Simulation summary

A substitutional gold atom complexed with a substitutional germanium atom in Si (charge +1, spin 1, about Cs symmetry, nucleus: Si with 4 Si at 2.35 to 2.36 Å, 5.94 Å from the atom with the most spin, mean of 4 alike) was studied in r2SCAN on HSE06 geometries (remark: the ground state is unsure; the isotropic part lacks core polarization), where its Si-29 contact hyperfine constant equals -10.4 MHz and its silicon-29 dipolar hyperfine coupling constant (A∥ − A$_{iso}$)/2 equals -2.30 MHz.
Phosphorus incorporated on the silicon sublattice complexed with a hydrogen interstitial in zinc-blende SiC (3C polytype, charge +1, spin 1/2, about C3v symmetry, nucleus: Si with 4 C at 1.87 to 1.92 Å, 3.15 Å from the atom with the most spin, mean of 6 alike) was studied in r2SCAN on HSE06 geometries (remark: this charge is never the stable one; the isotropic part lacks core polarization), where its Si-29 contact hyperfine constant equals -8.26 MHz and its silicon-29 dipolar hyperfine coupling constant (A∥ − A$_{iso}$)/2 equals -1.64 MHz.
Nickel incorporated on the silicon sublattice in zinc-blende SiGe (an ordered alloy, charge -2, spin 1, about C3v symmetry, nucleus: Si with 4 Ge at 2.37 to 2.41 Å, 3.84 Å from the atom with the most spin, mean of 3 alike) was studied in r2SCAN on HSE06 geometries (remark: the isotropic part lacks core polarization), where its Si-29 contact hyperfine constant equals -10.9 MHz and its silicon-29 dipolar hyperfine coupling constant (A∥ − A$_{iso}$)/2 equals -1.43 MHz.
Within HSE, a silicon antisite on the nitrogen site complexed with a silicon antisite on the nitrogen site in beta-Si$_{3}$N$_{4}$ (charge -1, spin 1/2, on the N site with 3 Si at a mean 1.73 Å and the N site with 3 Si at a mean 1.73 Å, about C1 symmetry, nucleus: Si with 4 Si at 2.17 to 2.25 Å, part of the defect, 2.17 Å from the atom with the most spin) (remark: this charge is never the stable one; the isotropic part lacks core polarization) is found to have a Si-29 contact hyperfine constant of -9.07 MHz and a silicon-29 dipolar hyperfine coupling constant (A∥ − A$_{iso}$)/2 of -2.03 MHz.
Within DD-PBE0 on HSE06 geometries, silicon incorporated on the gallium sublattice complexed with a hydrogen interstitial in GaP (charge +1, spin 1/2, about C3v symmetry, nucleus: Si with 1 H at 1.63 Å and 3 P at 2.24 Å, part of the defect, 3.25 Å from the atom with the most spin) (remark: this charge is never the stable one; the isotropic part lacks core polarization) is found to have a Si-29 contact hyperfine constant of -278 MHz and a silicon-29 dipolar hyperfine coupling constant (A∥ − A$_{iso}$)/2 of -40.5 MHz.
Boron incorporated on the silicon sublattice complexed with a silicon antisite on the hafnium site in HfSiO$_{4}$ (space group I4$_{1}$/amd, No. 141) (charge 0, spin 1/2, about C1 symmetry, nucleus: Si with 4 O at 1.59 to 1.66 Å, 3.13 Å from the atom with the most spin) was studied in DD-PBE0 on HSE06 geometries (remark: a lower, rearranged state exists; the isotropic part lacks core polarization), where its Si-29 contact hyperfine constant equals 7.27 MHz and its silicon-29 dipolar hyperfine coupling constant (A∥ − A$_{iso}$)/2 equals 0.79 MHz.
Rhenium incorporated on the silicon sublattice in low quartz (SiO$_{2}$) (charge 0, spin 1/2, about C2 symmetry, nucleus: Si with 4 O at 1.60 to 1.63 Å, 3.13 Å from the atom with the most spin, mean of 2 alike) was studied in DD-PBE0 on HSE06 geometries (remark: the isotropic part lacks core polarization), where its Si-29 contact hyperfine constant equals -3.08 MHz and its silicon-29 dipolar hyperfine coupling constant (A∥ − A$_{iso}$)/2 equals -0.77 MHz.
Silicon incorporated on the aluminum sublattice in theta-Al$_{2}$O$_{3}$ (space group C2/m, No. 12) (charge 0, spin 1/2, on the Al site with 4 O at a mean 1.77 Å, about C1 symmetry, nucleus: Si with 4 O at 1.69 to 1.75 Å, part of the defect and with the most spin) was studied in DD-PBE0 on HSE06 geometries (remark: this charge is never the stable one; the isotropic part lacks core polarization), where its Si-29 contact hyperfine constant equals -632 MHz and its silicon-29 dipolar hyperfine coupling constant (A∥ − A$_{iso}$)/2 equals -36.5 MHz.